First-principles data

[Ru(C3H5NO2S)(H2O)3]⁺ cation in water, octahedral, doublet, ligand bound by 1 amine N, 1 carboxyl O and 1 thiol S; ligand, in any protonation state: L-cysteinate | B3LYP-D4/C-PCM with 12 explicit outer waters | mean Ru–O_carboxyl distance: 2.064 Å | mean length of the Ru–N bonds to the ligand's amine donors: 2.080 Å | mean bond length from Ru to the ligand's thiol S: 2.244 Å | average Ru–Ow bond distance: 2.171 Å | number of H-bonds donated to outer-shell waters: 8 | number of H-bonds accepted from outer-shell waters: 5